DFT results

Within r²SCAN, Ti5Re2O14 (space group P21/c) is found to have a largest atomic moment of 0.64 μB, a size of the spin polarisation at Fermi level of 0.00 % and a lead of parallel spins over the best other order of -38.6 meV per magnetic atom.
Ni37MnO38 (space group R-3) was studied in r2SCAN+U, where its largest atomic moment equals 4.17 μB, its magnetisation equals 0.05 T and its lead of parallel spins over the best other order equals -108 meV per magnetic atom.
Within r2SCAN+rVV10, Mo17TcS36 (space group Amm2) is found to have a largest atomic moment of 0.41 μB, a magnetisation of 0.00 T and a lead of parallel spins over the best other order of -5 meV per magnetic atom.
VSe2 (space group Pnnm) was studied in r2SCAN+rVV10, where its largest atomic moment equals 2.13 μB, its magnetisation equals 0.00 T and its lead of parallel spins over the best other order equals -56 meV per magnetic atom.